Calculated properties

Calculations on an O atom (neighbours Ga at 1.88 Å (which has 5 O), Ga at 1.92 Å (5 O), In at 2.29 Å (6 O); 2.6 Å from the defect) at interstitial H (charge -1; as H on metal; nearest metals Ga at 1.6 Å, Zn at 2.5 Å, Zn at 2.8 Å, Ga at 3.1 Å and Ga at 3.2 Å) in amorphous InGaZnO4 cooled from the melt at 270 K/ps with r²SCAN (remark: such values missed their lab check; a learned potential made the glass; usually not the lowest form at this charge) yield a quadrupole coupling C_Q of ¹⁷O of -4.25 MHz and a field-gradient asymmetry η of 0.83.